{"formula": "NiSi", "sg": "Pnma, No. 62", "case": "freestanding 1.11-nm-thick (001)-oriented thin film, 16-atomic-layer slab, Si-terminated on both sides, unrelaxed spacing of 0.59 Å to the subsurface Ni layer, ordered Cl adlayer of 5.9 atoms/nm² on the top surface", "xc": "PBEsol on rescaled r²SCAN geometries", "remark": "not checked against measurements", "E_ads per Cl atom (vs. ½ Cl₂, negative = exothermic, ZPE excluded) [eV]": -2.26}
{"formula": "Ag", "sg": "Fm3̄m, No. 225", "case": "freestanding 0.71-nm-thick (111)-oriented thin film, 3 atomic planes, ordered array of 6.9 Cl adatoms per nm² on the upper surface", "xc": "PBEsol on rescaled r²SCAN geometries", "remark": "not checked against measurements; the adsorbed atoms are so close that they probably repel and overlap", "E_ads per Cl atom (vs. ½ Cl₂, negative = exothermic, ZPE excluded) [eV]": -1.08}